| compound | case | method | remark | result |
|---|---|---|---|---|
| the gas-phase oxidative addition MoCp(CO)(NO) + CH3OH → MoH(CH3O)Cp(CO)(NO) | - | PBE0-D3(BJ)//ωB97X-D3(BJ) (ωB97X-V for some structures) | the same calculation in ωB97M-V missed its lab check on activation energies | activation enthalpy at 298 K (from separated reactants, singlet path) -16.4 kJ/mol |
| ZB Al0.83Sc0.17N containing 4.17% lutetium (cation basis) | no applied stress, one SQS realization with cell contents Al38Sc8Lu2N48 | r2SCAN | not checked against measurements | energy relative to the wurtzite phase 82.3 meV per formula unit |